crystal & space group & case & functional & remark & result & lab value \\
\hline
CdZn$_{3}$Se$_{2}$Te$_{2}$ & R3m, No. 160 & - & r²SCAN & - & formation energy -0.38 eV atom⁻¹ & - \\
Nb$_{2}$RuIrO$_{8}$ & Imm2, No. 44 & biaxially strained by +1.5% in the (001) plane, cell otherwise fixed & r²SCAN & - & largest single-site spin moment (m$_{max}$) 0.739 μ_B; ΔE vs. the undeformed cell 8.334 meV/atom; mean in-plane stress (negative in compression) 8.102 GPa & - \\
AlAsO$_{4}$ & C222$_{1}$, No. 20 & - & SevenNet-l3i5+D3(BJ) (machine-learned potential) & - & formation energy -1.97 eV atom⁻¹ & AlAsO4 (P3121): formation enthalpy -1431.1 kJ/mol (298.15 K) \\
Ti2FeN & P63/mmc & - & PBEsol+SOC & - & calculated band-gap energy 0.00 eV & - \\
CoPtCuAl$_{3}$ & Pmm2, No. 25 & - & r²SCAN & - & magnetic moment per atom 0.32 μ_B/atom & - \\
Nb$_{4}$MoSi$_{3}$C$_{8}$ & P3m1, No. 156 & (0001)-plane biaxial strain: +1.6% & HSE06 & doubtful: the average over energy may be far from the value at the Fermi level itself, and can even change the other way & density of states within about 0.4 eV of the Fermi energy 0.342 states/eV per atom & - \\
LaF$_{3}$ & P6$_{3}$/mmc, No. 194 & -2% strain applied along the [0001] axis & QSGW & - & strong-absorption edge at α = 10 × 10⁴ cm⁻¹ 13.19 eV; R(589 nm) 4.454 %; index of refraction at 589 nm 1.535; extinction coefficient k at 589 nm 0.000; index of refraction at 193 nm 1.585; extinction coefficient k at 193 nm 0.000 & unstrained LaF3 (P-3c1): refractive index 1.592 (single crystal, at 1064 nm, 300 K) \\
Mg$_{3}$Al$_{2}$SiO$_{8}$ & Cm, No. 8 & (010)-plane biaxial strain: +1% & HLE16 & - & electron band mass 0.45 m_0 & - \\
SiSn & F$\bar{4}$3m, No. 216 & (111)-plane biaxial strain: +0.75% & PBEsol & doubtful: the gap is so narrow that the bands may be inverted & electron band mass 0.13 m_0 & - \\
CaZrPb$_{2}$O$_{6}$ & F$\bar{4}$3m, No. 216 & - & PBEsol & without LO-TO splitting & maximum zone-center phonon frequency (no LO-TO splitting) 808 cm⁻¹ & - \\
rhombohedral Al$_{4}$C$_{3}$ & - & +3.38% [0001]/[11$\bar{2}$0] shear strain & HSE06 & - & average nearest-neighbour interatomic distance 1.956 Å; minimum first-shell distance around C 1.913 Å; longest C bond length in the first coordination shell 2.189 Å & - \\
CaB$_{2}$Se$_{4}$ & I4/m, No. 87 & - & PBEsol & - & cell volume per atom 21.0 Å³ per atom & - \\
C$_{2}$H$_{4}$O$_{2}$SSe & Pc, No. 7 & external pressure of 1.5 GPa & HSE06+D3(BJ) & - & lowest Γ-point phonon frequency excluding acoustic modes (imaginary reported as negative) 39.51 cm⁻¹ & - \\
V$_{4}$Al$_{23}$ & P6$_{3}$/mmc, No. 194 & - & r²SCAN & without LO-TO splitting & maximum zone-center phonon frequency (no LO-TO splitting) 428 cm⁻¹ & - \\
Ti2Ag5 & I4/mmm & - & PBEsol & - & lowest Γ-point phonon frequency excluding acoustic modes (imaginary reported as negative) 56.50 cm⁻¹ & - \\
LaCoNb$_{2}$O$_{7}$Br & P4/mmm, No. 123 & (001)-plane biaxial strain: -1.5% & r²SCAN & - & cell volume per atom 14.6 Å³ per atom & - \\
Be$_{3}$HgS$_{4}$ & P$\bar{4}$3m, No. 215 & - & SevenNet-0 (machine-learned potential) & without LO-TO splitting & maximum zone-center phonon frequency (no LO-TO splitting) 515 cm⁻¹ & - \\
PtIn$_{3}$ & I4/mmm, No. 139 & - & vdW-DF-cx & without LO-TO splitting & maximum zone-center phonon frequency (no LO-TO splitting) 153 cm⁻¹ & - \\
Rb$_{2}$K$_{2}$CdBi$_{2}$ & R$\bar{3}$m, No. 166 & (10$\bar{1}$0)-plane biaxial strain: -1% & SCAN & - & calculated minimum direct band gap 0.665 eV & - \\
LuScH2Br4 & P-6 & - & HSE06+D3 & - & calculated band-gap energy 3.99 eV & - \\
Y$_{2}$CuAgSe$_{4}$ & Pm, No. 6 & (001)-plane biaxial strain: +1.2% & r²SCAN & - & cell volume per atom 25.0 Å³ per atom & - \\
Re$_{2}$GaC & P6$_{3}$/mmc, No. 194 & external pressure of 10 GPa & r²SCAN & - & volume strain ε$_{V}$ -3.263 % & - \\
Rb$_{2}$MnBr$_{4}$ & Fmmm, No. 69 & +2% strain applied along the [001] axis & r²SCAN & doubtful & electron band mass 4.38 m_0 & - \\
C$_{10}$H$_{12}$P$_{2}$O$_{4}$ & P$\bar{1}$, No. 2 & external pressure of 1 GPa & rVV10 & - & calculated band-gap energy 3.38 eV & - \\